A neutral carbon-on-silicon antisite (site 5 of 7) in rhombohedral Sn2Si7C (No. 160) (40-atom cell) was studied in mBEEF, where its density of states within about 0.4 eV of the Fermi level equals 0.083 states/eV per atom. UFe2CSi (Cmcm) was studied in MACE-MPA-0 (machine-learned potential), where its volume equals 13.0 Å³/atom. The (10-10) surface of hexagonal Ir3Ti4 (No. 176) (12.9 Å film) was studied in DFT (PBEsol), where its density of states within about 0.2 eV of the Fermi level equals 0.786 states/eV per atom. Selenium on the oxygen site (4-fold site) in hexagonal Ir3Ca5O12 (No. 189) (1 in 24) was studied in DFT-LDA, where its density of states within about 0.4 eV of the Fermi level equals 0.575 states/eV per atom. Within DFT (r2SCAN), CdMg5O6 (Cm) (remark: doubtful) is found to have a hole mass (harmonic mean over directions) of 2.453 m_e. Within DFT (PBEsol), aluminum on the nickel site in hexagonal CuNiSr2Sb2 (No. 187) (1 in 4) (remark: doubtful) is found to have a density of states within about 0.4 eV of the Fermi level of 0.345 states/eV per atom. Within DFT (PBEsol), indium on the iridium site in tetragonal AgIrSc2 (No. 123) (1 in 8) is found to have a density of states within about 0.4 eV of the Fermi level of 0.660 states/eV per atom. Ag4B4TeSSe6 (P1) was studied in DFT (r2SCAN) (remark: doubtful), where its hole mass (harmonic mean over directions) equals 0.396 m_e. Within DFT-LDA, the (110) surface of tetragonal Zn4IrY5 (No. 123) (9.9 Å film) is found to have a work function of 3.02 eV. Potassium on the barium site in orthorhombic Sn3Au4Ba2Sb (No. 21) (1 in 6) was studied in SG4, where its density of states within about 0.4 eV of the Fermi level equals 0.458 states/eV per atom. Hf substituting for Zr (site 1 of 2) in Zr4C2SbS (P-6m2) (1 in 16) was studied in r²SCAN+rVV10+SOC, where its substitution energy equals 0.14 eV. Sodium on the calcium site (site 2 of 3) in orthorhombic Ca5Sr3 (No. 65) (1 in 20) was studied in DFT (r2SCAN), where its lattice constant a equals 11.50 Å, its lattice constant b equals 11.62 Å, its lattice constant c equals 5.727 Å, its mean distance from the doped site to its 12 nearest neighbours equals 4.071 Å and its change in volume per atom equals -0.173 %. The neutral zirconium self-interstitial in trigonal ZrHf2S4Se2 (No. 164) (36-atom cell, from the pure elements) was studied in rev-vdW-DF2 (remark: doubtful), where its defect formation energy equals -1.97 eV. The (10-10) surface of trigonal Ga2Au2MgSr (No. 164) (7.7 Å film) was studied in r²SCAN+SOC (remark: doubtful: it includes the strain energy of another functional's geometry), where its surface energy equals 0.97 J/m2. tetragonal RuIr5Ta2Si4 (No. 139) was studied in DFT (r2SCAN), where its energy of formation equals -0.62 eV/atom. Within DFT (r2SCAN), oxygen on the nitrogen site (site 1 of 3) in hexagonal Nb6TaC2N5 (No. 187) (6.67% O) is found to have a lattice constant a of 2.977 Å, a lattice constant c of 20.13 Å, a mean distance from the doped site to its 6 nearest neighbours of 2.275 Å and a change in volume per atom of 0.118 %.